Simulation summary

At the mBEEF level, ZrNbFe2P2 (No. 31) shows a formation energy of -0.9 eV per atom. At the TM level, Cu3In (No. 194) (remark: doubtful: it includes the strain energy of another functional's geometry) shows a formation energy of 0.0 eV per atom. According to r²SCAN+SOC, YHfCu4 (No. 123) has a formation energy of -0.1 eV per atom. According to AM05, LaZnSi (No. 109) (remark: doubtful: it includes the strain energy of another functional's geometry) has a formation energy of -0.6 eV per atom. According to vdW-DF3-opt2, Ba2La4As3N2 (No. 139) (remark: doubtful: it includes the strain energy of another functional's geometry) has a formation energy of -1.3 eV per atom. At the DFT-PBEsol level, CaPd4P2 (No. 136) shows a formation energy of -0.8 eV per atom. At the DFT-r2SCAN level, CuAu3In8 (No. 89) shows a formation energy of -0.2 eV per atom. According to DFT-r2SCAN, BaPdSn (P213) (remark: doubtful: it includes the strain energy of another functional's geometry) has a formation energy of -0.8 eV per atom. At the DFT-HSE06 level, TaNb2WC4 (No. 160) (remark: doubtful: it includes the strain energy of another functional's geometry) shows a formation energy of -0.5 eV per atom. According to r²SCAN+D3(BJ)-ATM, Cd5ZnO6 (C2/m) has a formation energy of -1.3 eV per atom. At the SG4 level, V2RuSi2 (No. 127) shows a formation energy of -0.6 eV per atom. At the MACE-MPA-0 (machine-learned potential) level, ordered Hf0.5Zr0.5Ga (No. 119) shows a formation energy of -0.6 eV per atom.